Computed values

Task: estimate the PBEsol result for neutral interstitial vanadium in Ta3NbV2C3 (space group Cm) (27-atom supercell).
Answer: average DOS within approximately ±0.4 eV of the Fermi level 0.450 states/eV per atom

Task: estimate the r2SCAN result for Ti2Ga (space group I4/mmm).
Answer: average DOS within approximately ±0.4 eV of the Fermi level 0.653 states/eV per atom

Task: estimate the optB88-vdW result for the (10-10) surface of Mo3Co3Al2 (space group R32) (10.0 Å film).
Answer: average DOS within approximately ±0.2 eV of the Fermi level 0.997 states/eV per atom

Q: What does vdW-DF3-opt2 give for Ti4Nb3Pt2 (space group P-3m1)?
A: The average DOS within approximately ±0.4 eV of the Fermi level is 0.754 states/eV per atom.

Task: estimate the r2SCAN result for Sc4CSb2 (space group I4/mmm).
Answer: average DOS within approximately ±0.4 eV of the Fermi level 0.733 states/eV per atom

Task: estimate the r2SCAN result for a Cd dopant on a Ga site (6-fold site) in Y3Cu2Ga9 (space group C2/m) (site fraction 1/18) (remark: doubtful: the cells may differ in a second way, such as a distortion that only some of them made, so their differences needn't come from the stated change).
Answer: unit-cell edge length a 12.88 angstrom, lattice parameter b 9.912 angstrom, c-axis length 4.187 angstrom, ⟨d_NN⟩ (dopant site, 6-fold coordination) 2.748 angstrom and change in cell volume per atom 1.440 %

Task: estimate the HSE06 result for a (1 0 0)-oriented surface of CaCoSi (space group P4/nmm) (5.8 Å thick film).
Answer: average DOS within approximately ±0.2 eV of the Fermi level 0.341 states/eV per atom

Q: What does MS1 give for a Ca dopant on a Ti site (3-fold site) in Ti4AlN3 (space group P6_3/mmc) (12.5% Ca doping) (remark: doubtful: the moment doesn't fit the electron count, so bands are partly filled on this k-mesh)?
A: The calculated HOMO-LUMO gap is 0.000 eV.

Q: What does r2SCAN give for delta-Pd2Al3?
A: The unit-cell edge length a is 4.218 angstrom and the c-axis length is 5.161 angstrom.
Experiment gives it a = 4.216, c = 5.166 Å (hexagonal, X-ray diffraction).

Q: What does PET-OMat-S (machine-learned potential) give for CrGe2 (space group Pnma)?
A: The bulk modulus B is 154 GPa.

Task: estimate the HSE12s result for a (11-20)-oriented surface of ordered InAs0.2Sb0.8 (space group R-3m) (4.2 Å thick film).
Answer: calculated band gap 0.00 eV

Task: estimate the LDA result for La3Pt4Ge2 (space group C2/m).
Answer: average DOS within approximately ±0.4 eV of the Fermi level 0.675 states/eV per atom